Calculated properties

Formula, Symmetry, Case, Method, Migration energy for hops restricted to the diffusing species' own sites [eV]
half-Heusler HfPdSn, F-43m, "vacancy-mediated Hf self-diffusion, path: the easiest", HSE06 on a learned potential's paths, 2.68
SnGe3O8, Immm, "Sn migration by the vacancy mechanism, charge: 4, path: the easiest", HSE06 on a learned potential's paths, 5.47
CdZnTe2, P-4m2, "vacancy-mediated Zn self-diffusion, ion charge: 2, path: the easiest", r2SCAN+rVV10 on a learned potential's paths, 1.30
Y7ScO12, C2/c, "vacancy-mediated Y self-diffusion, ion charge: 3, path: the easiest", r2SCAN on a learned potential's paths, 2.50
Cd3ZnTe4, P-43m, "Zn migration by the vacancy mechanism, charge: 2, path: the easiest", r2SCAN+rVV10 on a learned potential's paths, 1.32
Cd7ZnTe8, F-43m, "vacancy-mediated Zn self-diffusion, ion charge: 2, path: the easiest", r2SCAN+rVV10 on a learned potential's paths, 1.88
In3AlAs4, P-43m, "Al migration by the vacancy mechanism, charge: 3, path: the easiest", r2SCAN+rVV10 on a learned potential's paths, 2.69
AgCu2PS4, Pmn21, "vacancy-mediated Ag self-diffusion, ion charge: 1, path: the easiest", r2SCAN on a learned potential's paths, 1.04
Bi2GaAlO6, P21/c, "vacancy-mediated Al self-diffusion, ion charge: 3, path: the easiest", r2SCAN on a learned potential's paths, 6.58
Ga3AlP4, I-42m, "vacancy-mediated Al self-diffusion, ion charge: 3, path: the easiest", HSE06 on a learned potential's paths, 3.49
luzonite-type InGa3As4, -, "vacancy-mediated In self-diffusion, ion charge: 3, path: the easiest", HSE06 on a learned potential's paths, 3.70